First-principles data

Ti5CuSb2 in I4/mcm, tetragonal, (001)-oriented surface by r²SCAN => E_surf 1.49 J m⁻²
CaNbO4 in P-1, triclinic, (221)-oriented surface by r²SCAN => E_surf 0.75 J m⁻²